Calculated properties

| crystal | symmetry | system | theory | remark | result |
|---|---|---|---|---|---|
| Co₃Ga₄ intermetallic | R-3m | Fe at the Co position (Fe_Co) (11-fold site), 1 of 12 replaced | DFT (r2SCAN) | - | spin polarisation in the vicinity of the Fermi level -26.91 %; net spin magnetisation per cell 4.59 Bohr magnetons; maximum spin magnetic moment on a single atom 2.061 Bohr magnetons |
| strontium palladium arsenide (SrPdAs) | P6₃/mmc | Co at the Pd position (Co_Pd), 1 of 8 replaced | hybrid DFT (HSE06) | - | spin polarisation in the vicinity of the Fermi level -10.13 %; net spin magnetisation per cell 2.569 Bohr magnetons; maximum spin magnetic moment on a single atom 2.173 Bohr magnetons |
| CrSnO2 | R-3m | F substituting for O, 1 in 14 | HISS | - | spin polarisation in the vicinity of the Fermi level 1.17 %; net spin magnetisation per cell 20.77 Bohr magnetons; maximum spin magnetic moment on a single atom 2.664 Bohr magnetons |
| Co₂Ni intermetallic | - | slab cut parallel to the (001) plane, slab thickness ca. 10 Å, Miller indices {100} in the underlying cubic lattice, Fe substitution at the outermost Co positions | hybrid DFT (HSE06) | doubtful | spin polarisation in the vicinity of the Fermi level -15.17 % |
| CoCu2Al4 | R-3m | (11-20) surface, 4.1 Å film | r²SCAN+rVV10 | - | spin polarisation in the vicinity of the Fermi level 2.95 %; maximum spin magnetic moment on a single atom 1.792 Bohr magnetons |
| magnesium copper nickel oxide (Mg₅CuNi₂O₈) | P4/mmm | neutral vacancy on the Ni sublattice (V_Ni) (site 1 of 2), 32-atom host supercell | DFT (r2SCAN) | doubtful | spin polarisation in the vicinity of the Fermi level 38.70 %; net spin magnetisation per cell 5.963 Bohr magnetons |
| CrPt12Pd3 | P4/mmm | Fe substituting for Pt (site 2 of 5), 4.17% Fe | DFT (r2SCAN) | - | spin polarisation in the vicinity of the Fermi level 7.22 %; net spin magnetisation per cell 13.86 Bohr magnetons; maximum spin magnetic moment on a single atom 3.608 Bohr magnetons |
| vanadium tin sulfide (VSnS₄) | Pmn2₁ | nanosheet, 2-layer stack | r²SCAN+D3(BJ) | - | spin polarisation in the vicinity of the Fermi level 94.45 %; maximum spin magnetic moment on a single atom 1.138 Bohr magnetons |